compound, symmetry, system, theory, remark, result
clean W(110), -, "reaction [CH3S]* + MoCl5 → Cl* + [CH3S]MoCl4* at a full inhibitor layer of methanethiol (bound by MeSH → CH3S* + ½ H2; 8.1 per nm²), 1.48 nm² periodic slab model", r2SCAN+rVV10, "not checked against measurements; a lower path may exist; from a constrained structure, not a true saddle; the adsorbed precursor is ionized, so this holds only at about one per cell", activation energy from the adsorbed state 2.38 eV
vacant Ru site on the Al/Ru-terminated (110) facet of Ru2Al3 (structure type Os2Al3), -, ideal truncation of the bulk crystal, DFT (PBEsol), the same calculation in r2SCAN missed its lab check on pure metals' adatoms; this ideal face wouldn't be stable in equilibrium; uses lower magnetic states in which it wasn't relaxed, "migration barrier along [-110] 1.83 eV; ΔEf + ΔEm for diffusive transport along [-110], stoichiometric crystal at 300 °C 2.26 eV"
gaseous ZnH(vinyl), -, name: hydrido(vinyl)zinc, ωB97X-D3(BJ), -, Zn–H interatomic distance (central atom to ligand) 1.538 angstrom; Zn–C interatomic distance (central atom to ligand) 1.929 angstrom; C–Zn–H angle 179 °
fluorinated monoclinic ZrO2(-111) surface at a F coverage of 18.0 nm⁻², -, "reaction Zr(acac)3* + F* → Zr vacancy + ZrF(acac)3(g) at a top Zr atom (originally bonded to already come out onto the surface, 6.4 Å from its site, and has 6 F), reconstructed surface, 1.33 nm² cell", RPBE//r2SCAN+rVV10, "not checked against measurements; includes a rearrangement of the surface; the surface has many rebuilt forms, and lower ones may exist; the surface is metastable, as it has a lower form", E_des of the etch product -0.53 eV
gas-phase reaction Ru(iPr-amd)3 + H2O → Ru(OH)(iPr-amd)2 + HiPr-amd, -, "iPr-amd: N,N'-diisopropylacetamidinato", r2SCAN-D4//PBE0-D3(BJ), not checked against measurements; the saddle lies below the separated products; the barrier from the reactants' complex may be much higher, "enthalpy of activation, ΔH‡, at T = 298 K for a single step, with separated reactants as the zero of enthalpy 50.0 kJ mol⁻¹"
cleavage of the germanium–hydrogen bond by aqueous F⁻ in germanium modeled as a GeH(GeH3)2–H cluster, -, "2 additional explicit water molecules, 1 M etchant, direct pathway without adduct formation", ωB97M-V/C-PCM//B3LYP-D4, this method missed its lab check, "Gibbs free energy of the reactant complex relative to the separated reactants at 25 °C 40.1 kJ mol⁻¹; Gibbs free energy of activation for Ge–F bond formation, Ge–H bond cleavage and H transfer at 25 °C relative to the separated reactants 169.6 kJ mol⁻¹; ΔGPC relative to isolated reactants (T = 25 °C) 39.8 kJ mol⁻¹"
amorphous InGaZnO_x (In/Ga/Zn molar ratio 2/1/3), -, "Zn atom (bonded to 4 O; 3.79 Å from the defect) at interstitial H (charge -1; as H on metal; nearest metals Ga at 1.7 Å, Zn at 2.0 Å, Zn at 2.4 Å, Zn at 2.8 Å and Zn at 3.2 Å)", r2SCAN meta-GGA, "not checked against measurements; a learned potential made the glass; usually not the lowest form at this charge; without the cell's charged background, about 0.2 eV higher per unit of positive charge; with the core hole its sign may differ", initial-state zinc 1s core-electron binding energy minus its mean value in the film without defects -0.12 eV; change in the atom's initial-state Zn 1s binding energy on introducing the defect -0.02 eV
Σ29 (423)[11-2] symmetric tilt grain boundary in fcc Cu, -, -, PBEsol + Landauer transport, the same calculation in r2SCAN missed its lab check, RA product 0.249 fΩ m²; average electron reflection coefficient 22.0 %; Landauer conductance per unit area 0.8816 ×10¹⁵ S/m²
clean NiSi(010) surface (indexed in Pnma with b as the shortest axis), -, "reacted AlH3(NMe3) (split into C3H11AlN (on Ni and Si) and H (on Si)), adsorbate coverage of 0.89 per nm²", r2SCAN on r2SCAN+rVV10 geometries, "the thin slab distorts; the surface is metastable, as it has a lower form; other products may be lower", work function after adsorption 3.12 eV
polar orthorhombic (Pca21) Hf0.5Zr0.5O2 with Ge on 6.25% of the cation sites, -, "(111) layer under equibiaxial strain of +2%, one Hf15Zr15Ge2O64 special quasi-random cell, domain-wall-free switching with interchange of spacer and polar sublayers", DFT (PBEsol), not checked against measurements; another path to the same state is lower, polarisation switching barrier 36.4 meV per formula unit
second transition state in the aqueous cleavage of the Si-Si bond of Si(AsH2)(SiH3)(OH)-SiH3 (a cluster model of silicon with arsenic) by HF, -, "3 further explicit waters, etchant at 1 mol/L, associative path; at this point: Si-Si breaks and 2 H transfers", B3LYP-D4/C-PCM, -, internuclear distance of the scissile Si–Si bond to the leaving group 3.444 angstrom; magnitude of the imaginary vibrational frequency 80 cm-1
the gas-phase reaction AlH(CH3)I → Al(CH3)I + H, -, -, r2SCAN-D4//PBE0-D3(BJ), not checked against measurements, enthalpy change for the reaction at 298 K 328.3 kJ mol⁻¹
amorphous InGaZnO_x (In/Ga/Zn molar ratio 1/1/2), -, "O atom (bonded to 2 Ga and 1 Zn; 2.59 Å from the defect) at interstitial H (charge -1; as H on metal; nearest metals Ga at 1.6 Å, Ga at 2.4 Å, In at 2.4 Å, Zn at 2.5 Å and Zn at 3.2 Å)", r2SCAN meta-GGA, such values missed their lab check; a learned potential made the glass; usually not the lowest form at this charge, ¹⁷O C_Q 6.91 MHz; η (EFG) 0.37
AlN(0001) with 0.75 ML NH2 + 0.25 ML NH3 on the surface Al atoms, -, "trichloro(cyclopentadienyl)hafnium adsorbed, 1.00 nm² periodic slab model", transition-state theory on rev-vdW-DF2//r2SCAN+rVV10, not checked against measurements; the polar slab has an unscreened field, base-10 logarithm of the rate constant for desorption of the intact molecule in s⁻¹ at 150 °C 12.1
wurtzite gallium(III) nitride, P63mc, "gallium-on-nitrogen antisite defect (Ga(N)), charge 0, spin 1, about C3v symmetry, nucleus: Ga with 4 N at 1.95 to 1.96 Å, 3.73 Å from the atom with the most spin, mean of 3 alike", HSE06 hybrid DFT, -, nuclear quadrupole coupling constant (NQCC) of gallium-69 3.61 MHz; quadrupole asymmetry parameter 0.83; site spin magnetisation (Voronoi-cell integration) 0.000 electrons; atomic s spin population ρs (PAW sphere) -0.001 electrons; atomic p spin population ρp (PAW sphere) -0.002 electrons
aqueous [TeCl5]⁻, -, "distorted square pyramidal, singlet", B3LYP-D4/C-PCM with no outer waters, -, min. bond length (Te-Cl) 2.388 angstrom; length of the longest tellurium–chlorine bond 2.561 angstrom
vacuum-separated HfO2 (100) slab containing 2 cation layers and constructed from the monoclinic structure (space group P21/c), -, bare surfaces, one-shot HSE06 on r2SCAN+rVV10 orbitals and geometries, not checked against measurements; the k-mesh can miss a band edge, two-surface average ionization energy (IE) 8.38 eV; electron affinity χ (two-surface average) 3.07 eV; computed band gap Eg (counting any surface states) 5.31 eV
Si-H-terminated α-cristobalite SiO2(101) (4.9 groups/nm²), -, "tricarbonyl(trimethylenemethane)ruthenium adsorbed, supercell area 1.63 nm², p_gas = 10 Pa", transition-state theory on ωB97M-V//r2SCAN+rVV10, not checked against measurements, "log10 of the equilibrium fractional coverage of the molecular (non-dissociated) precursor state at 250 °C, ignoring its reactions -9.3"
wz-AlN with a cation-site Sc concentration of 45.8%, -, "unstressed, one Al26Sc22N48 SQS, +P to −P along the lowest unconstrained path located, 48 f.u. switched", HSE06 on r2SCAN+rVV10 geometries, the saddle is unconfirmed, computed band gap Eg (at the transition state) 2.49 eV
GeCl4(cr), -, "crystalline molecular solid, P21/c symmetry, primitive-cell Z = 4", PBE0-D4//rev-vdW-DF2, the same calculation in rev-vdW-DF2 missed its lab check on differences between like compounds, sublimation energy at 0 K without ZPE 54.2 kJ mol⁻¹; molar sublimation enthalpy Δ_subH_m(298 K) 49.2 kJ mol⁻¹; D4 term of the sublimation energy excluding zero-point and thermal effects 62.9 kJ mol⁻¹
O-site N dopant in amorphous InGaZnO (In/Ga/Zn = 2/1/1), -, "4-fold O site, pre-defect distances 1.92/2.02 Å to Zn and 2.09/2.15 Å to In", r2SCAN meta-GGA, "a learned potential made the glass; not checked against measurements, and a related check on crystals missed; a single hole may be bound too weakly; one site in one model", defect correlation energy U_eff 0.09 eV
amorphous In-Ga-Zn oxide (In:Ga:Zn = 4:2:3), -, "O atom (bonded to 1 In, 1 Ga and 2 Zn; 3.42 Å from the defect) at an O vacancy (charge +2; the missing O was bonded to 2 In and 2 Ga; nearest metals Ga at 2.3 Å, In at 2.3 Å, Ga at 2.6 Å, In at 2.6 Å and In at 3.4 Å)", r2SCAN meta-GGA, "such values missed their lab check; a learned potential made the glass; the sign means little, as η is near 1", ¹⁷O C_Q 2.14 MHz; η (EFG) 0.97
gas-phase reaction Ba(hfac)2 + H2O → Ba(OH)(hfac) + Hhfac, -, hfac: hexafluoroacetylacetonato, PBE0-D3(BJ), not checked against measurements, "ΔH(298 K) of reaction 129.0 kJ mol⁻¹; reaction entropy change at 298 K, 1 bar 48 J/(mol K)"
rutile TiO2, P42/mnm, interstitial Cr, r2SCAN meta-GGA, -, "nearest-neighbour Cr–O distance, charge state +6 1.65 angstrom; nearest-neighbour Cr–O distance, charge state +4 1.79 angstrom; nearest-neighbour Cr–O distance, charge state +3 1.88 angstrom; nearest-neighbour Cr–O distance, charge state +2 1.89 angstrom"